palmierite-type Ba3V2O8, P substituting for O (P(O)) (5-fold site), dopant: P, 12.5%; LDA+U; net spin moment of the cell 1 μB; largest spin moment on one atom 0.326 μB
TaVPd10 (space group C2/m); r2SCAN; net moment 0.16 μB/atom
VCuGa2 (space group P4/mmm); HSE06; density of states within about 0.4 eV of the Fermi level 0.230 states/eV per atom
Ag5Cu3 (space group C2/m), Mn substituting for Cu (MnCu) (12-fold site), 1 out of 9; PBEsol (remark: doubtful); density of states within about 0.4 eV of the Fermi level 0.308 states/eV per atom
AgZnInTe3 (space group Cm), (010) surface, 8.9 Å film; vdW-DF3-opt1; electron affinity 4.16 eV
ZrW2Mo3N6 (space group P312); MS-PBEl; energy of formation -0.36 eV/atom
Cs2Zn2STe2 (space group C2/m), (110) surface plane, 8.2 Å thick film; r2SCAN+D4; electron affinity 1.30 eV
Pd3Bi2S2 (space group I2_13), neutral S-on-Pd antisite (SPd), 28-atom host supercell; HSE06; density of states within about 0.4 eV of the Fermi level 0.232 states/eV per atom
Pd7In (space group I4/mmm), (100) surface, 3.9 Å film; vdW-DF-cx; density of states within about 0.2 eV of the Fermi level 1.620 states/eV per atom
kutnahorite (CaMnC2O6), Bi substituting for Mn (BiMn), 1 out of 4; r2SCAN; lattice constant a 4.904 Å; lattice constant c 16.99 Å; mean distance from the doped site to its 6 nearest neighbours 2.480 Å; change in volume per atom 5.081 %
BaAlSnH, film, in (11-20) orientation,, slab thickness of about 11 Å, indexed in the ordered cell, H atoms nearest the surface replaced with Cl; HISS; ionization energy 4.44 eV
VMo4Sn (space group Cmmm); MACE-MPA-0 (machine-learned potential); shear modulus (Hill average) 56.37 GPa; Young's modulus (Hill average) 154.5 GPa; highest zone-centre vibration of the computed cell 237.3 cm⁻¹; energy of mixing from Mo5Sn and V5Sn in the Cmmm structure -37.97 meV/atom; Poisson's ratio (Hill average) 0.370; longitudinal speed of sound in a polycrystal 5.375 km/s
Hf5In (space group P4/mmm), (110) surface plane, 4.4 Å thick film; HSE06; computed band gap 0.00 eV
La3Ni2Ge2 (space group Immm), (010) surface plane, 8.6 Å thick film; r2SCAN; surface energy 1.13 J/m2
HfRu2Ge (space group Fm-3m), Pb substituting for Ge (PbGe), 1 out of 8; r2SCAN+rVV10; density of states within about 0.4 eV of the Fermi level 0.191 states/eV per atom
CoPd2 (space group Immm), (010) surface plane, 9.2 Å thick film; PBEsol; net moment 0.90 μB/atom
A15 Nb3Si (space group Pm-3n), Bi substituting for Si, 6.25% Bi; LDA; density of states within about 0.4 eV of the Fermi level 1.053 states/eV per atom
CoSn4 (space group P4/nbm), (100) surface plane, 12.4 Å thick film; OFR2 (remark: doubtful: it includes the strain energy of another functional's geometry); surface energy 0.90 J/m2
WMoIr3Co3 (space group P-6m2), neutral Co vacancy (VCo), 24-atom host supercell; PBEsol (remark: doubtful); net spin moment of the cell 3.001 μB
CaGe2P2 (space group R-3m), nanosheet, 2L; rVV10; computed smallest direct gap 0.439 eV
Ru5Rh (space group P-6m2), (11-20) surface plane, 5.4 Å thick film; HSE06; density of states within about 0.2 eV of the Fermi level 0.943 states/eV per atom
Zr5Ge4 (space group P6_3/mcm), Mo substituting for Zr (MoZr) (8-fold site), 1 out of 20; HSE06; density of states within about 0.4 eV of the Fermi level 0.323 states/eV per atom
tetragonal CZTSe (space group I-42m, #121), Re substitutional on Sn, 1 in 5; vdW-DF (remark: doubtful: the moment doesn't fit the electron count, so bands are partly filled on this k-mesh); net spin moment of the cell 1.22 μB; largest spin moment on one atom 0.732 μB
BaMg2Au (space group R3m), (11-20) surface plane, 9.6 Å thick film; r2SCAN+SOC (remark: doubtful: it includes the strain energy of another functional's geometry); surface energy 0.63 J/m2
Y3Zn9Al2 (space group C2/m), Ge substituting for Al (GeAl), 1 out of 4; PBEsol; density of states within about 0.4 eV of the Fermi level 0.445 states/eV per atom
BaPdCu5P2 (space group P4/mmm); r2SCAN; lattice constant a 4.157 Å; lattice constant c 8.628 Å
Ni (space group R-3m), (0001) surface, 12.0 Å film; HSE06; net moment 0.82 μB/atom
AuCrTe2 (space group R-3m), (11-20) surface, 7.9 Å film; AM05; net moment 0.76 μB/atom
omega-Ti, La on a lattice site (LaTi) (14-fold site), dopant: La, 2.78%; HSE03; density of states within about 0.4 eV of the Fermi level 0.816 states/eV per atom
CsTlTeSe2 (space group C2/m), (001) surface plane, 9.0 Å thick film; r2SCAN; surface energy 0.10 J/m2
CdSnP2 (space group P-4m2); r2SCAN; volume 25.5 Å³/atom
ScRu3Sn2 (space group P-3m1), neutral Sn vacancy (VSn) (site 2 of 3), 36-atom cell, chemical potentials of the pure elements; HSE06 (remark: doubtful: it includes the strain energy of another functional's geometry); defect formation energy 4.41 eV